{"compound": "ordered In0.25Al0.75N", "space_group": "P63mc, no. 186", "method": "DFT (r2SCAN)", "density [g/cm³]": 4.52, "energy above competing phases [meV/atom]": 40, "cohesive energy [eV/atom]": 5.25}
{"compound": "LaTiSbS6", "space_group": "P21/m, no. 11", "method": "r2SCAN+rVV10", "density [g/cm³]": 4.06, "energy above competing phases [meV/atom]": 87, "cohesive energy [eV/atom]": 4.62}